Simulation summary

Compound & Case & Method & Remark & Result \\
\hline
lone Mo adatom on an Ir-doped Mo(110) surface (1/4 of top-layer sites substituted) & - & transition-state theory on r2SCAN+rVV10 & not checked against measurements; the added element's arrangement is assumed & hopping rate per path in the easiest direction at 25 °C 7.6e-07 s⁻¹; hopping rate per path in the easiest direction at 100 °C 0.0042 s⁻¹; hopping rate per path in the easiest direction at 250 °C 77 s⁻¹; hopping rate per path in the easiest direction at 400 °C 18000 s⁻¹ \\
isolated neutral Y–Pt atom pair & lowest-energy electronic solution found, head-on encounter, energy as E$_{CM}$ & scalar-relativistic PBE0 & not checked against measurements; lacks spin-orbit coupling, which matters here & distance of closest approach at 1 eV 1.755 Å; distance of closest approach at 3 eV 1.704 Å; distance of closest approach at 10 eV 1.585 Å; distance of closest approach at 30 eV 1.412 Å; distance of closest approach at 100 eV 1.176 Å \\
decomposition of the NH adsorbate to H and N adatoms on iridium (211) & - & rev-vdW-DF2 & not checked against measurements & reaction energy relative to isolated adsorbed species, without coadsorbate interactions -0.14 eV \\
gaseous Co(NMe2) & name: (dimethylamido)cobalt & CCSD(T)//ωB97X-D3(BJ) & not checked against measurements; a ground state's spin is unsure & adiabatic ionization energy (AIE) 6.81 eV; vertical electron affinity (VEA) 0.92 eV; adiabatic electron affinity EA_ad 1.02 eV \\
a 3-atom Co cluster on bare monoclinic HfO2(-111) & lowest form found, unreacted with the surface & DFT-PBEsol & the same calculation in r2SCAN+rVV10 missed its lab check; rests on an intact structure that is metastable against reacting with the surface & energy released per atom when isolated adatoms aggregate into the cluster (positive if exothermic) 1.43 eV; E_(N−1) + E$_1$ − E$_N$ (adsorbed clusters and isolated adatom) 2.22 eV \\
elementary step SiH_ad → H_ad + Si_ad on the Rh(111) surface in the presence of 7.9 coadsorbed CO per nm² & lateral cell area: 1.01 nm² & harmonic transition-state theory on optB88-vdW//rev-vdW-DF2 & the same calculation in rev-vdW-DF2 missed its lab check on clean surfaces' barriers; the barrier may be too high, as the path starts above the reactants' lowest state & lg(k$_{fwd}$/s⁻¹) at 200 °C 7.9; lg(k$_{fwd}$/s⁻¹) at 300 °C 8.8; lg(k$_{fwd}$/s⁻¹) at 400 °C 9.5; log10 of the site-normalized backward rate constant in s⁻¹ at unit coverages, 300 °C 9.6 \\
GaN(10$\bar{1}$0) with one NH$_2$ adsorbed at each top-layer Ga site and one H at each top-layer N site & surface Ga atom (bonded to 3 N, and to N of the adsorbate; 1.8 Å below the adsorbate-free surface's top heavy atom) beside the adsorbed product of the step NH2* + aniline → NHPh* + NH3, surface coverage 1.01 nm⁻² & r2SCAN ΔSCF on r2SCAN+rVV10 geometries & its lab check passed, but had no case like this; the product may have lower forms & E$_B$(Ga 2p3/2) − E$_B$(substrate Ga 2p3/2) 0.11 eV; initial-state term of ΔE$_B$(Ga 2p3/2) relative to the substrate line -0.02 eV; final-state contribution to the Ga 2p3/2 core-level shift relative to the substrate peak 0.13 eV \\
5-layer stack of MoS2 in AbA BcB AbA BcB CaC stacking & sites labeled bottom to top, uppercase for anions and lowercase for cations & rev-vdW-DF2 & not checked against measurements & distance between neighboring atomic planes at the interface of layers 1 and 2 from the bottom 3.019 Å; distance between neighboring atomic planes at the interface of layers 2 and 3 from the bottom 3.019 Å; distance between neighboring atomic planes at the interface of layers 3 and 4 from the bottom 3.019 Å; distance between neighboring atomic planes at the interface of layers 4 and 5 from the bottom 3.019 Å \\